Calculated properties

When the strontium cobalt chromium oxide Sr2CoCrO6 in Cm is calculated with r2SCAN+U, the energy of formation is -2.27 eV/atom.
When the titanium germanide TiGe in Pnma (temperature: 1600) is calculated with PET-MAD, by classical dynamics, the mean linear thermal expansion from 300 K to 1600 K in dynamics under a universal potential is 13.4 10⁻⁶/K.
We ran r²SCAN on As4Cd2Ge in Pnma and found that its energy of the cheapest swap of two unlike atoms is 0.72 eV.
When intermetallic Ce4OsIr in C2/c is calculated with r2SCAN+rVV10 (remark: the magnetic order is undecided), the largest atomic moment is 0.75 μB, the magnetisation is 0.28 T, the size of the spin polarisation at Fermi level is 49 % and the lead of parallel spins over the best other order is 0.0 meV per magnetic atom.
We ran the study of adsorption in HSE06 (starting from r2SCAN's structures) on the (0 0 1) face of strontium platinum arsenide Sr2PtAs2 in C2/m and found that its adsorption energy of H by HSE06 is -0.07 eV, its adsorption energy of S by HSE06 is -1.21 eV and its adsorption energy of H less that of S by HSE06 is 1.14 eV.
When the magnesium boride MgB in Cmcm is calculated with derived from r2SCAN, and from the RPA on the lowest face (on RPBE's orbitals, with r2SCAN's relaxation), the ratio of shear modulus times atomic spacing to surface energy by the RPA is 18.5.
We ran r²SCAN on CuGaTeS in Cc and found that its volume is 22.6 Å³/atom.
We ran r²SCAN on the titanium gallium antimonide Ti6GaSb in Amm2 and found that its net moment is 0.00 μB/atom.